At the rVV10 level, Hf2SSe3 (space group P2/m) shows an effective mass of electrons of 0.46 m₀. According to DFT (PBEsol), As2Ba3S8 (space group P-3m1, No. 164) has an effective mass of electrons of 0.34 m₀. At the vdW-DF-cx level, InGaAl4P2Sb4 (space group Cm) (remark: doubtful) shows an effective mass of electrons of 0.19 m₀. At the DFT (PBEsol) level, Na2SSeSr (space group C2/m, No. 12) shows an effective mass of electrons of 0.24 m₀. According to DFT (PBEsol), AgCuNaPS4 (space group I-4, No. 82) has an effective mass of electrons of 0.24 m₀. According to hybrid DFT (HSE06), ordered ZnSe0.5Te0.5 (space group I-42d, No. 122) has an effective mass of electrons of 0.12 m₀. According to DFT (r2SCAN), Cs2LiSb (space group Cmcm, No. 63) has an effective mass of electrons of 0.22 m₀. At the DFT (PBEsol) level, BeHg6MgS8 (space group F-43m, No. 216) shows an effective mass of electrons of 0.06 m₀. According to rVV10, Cl3Co (space group C2/m, No. 12) has an effective mass of electrons of 1.81 m₀. At the BLYP+D3(BJ) level, Br6Cs2Ge (space group Fm-3m, No. 225) shows an effective mass of electrons of 0.48 m₀. At the rVV10 level, an atomically thin sheet of AgCrP2S6 (space group P2/c, No. 13) (number of layers: 1) (remark: not the ground state) shows an effective mass of electrons of 1.58 m₀. At the DFT (r2SCAN) level, BeC2Mg3 (space group Pn-3m, No. 224) shows an effective mass of electrons of 0.26 m₀. At the DFT (r2SCAN) level, Ba3Sc2Bi4 (space group C2/m) shows an effective mass of electrons of 1.21 m₀. At the TPSS level, PbSSeSn (space group P21/m, No. 11) (remark: doubtful) shows an effective mass of electrons of 0.15 m₀. At the rVV10 level, HfO6SiSn2 (space group R3, No. 146) shows an effective mass of electrons of 0.97 m₀. At the DFT (PBEsol) level, ordered Y2ZnSn0.5Si0.5N4 (space group Cm, No. 8) shows an effective mass of electrons of 0.25 m₀.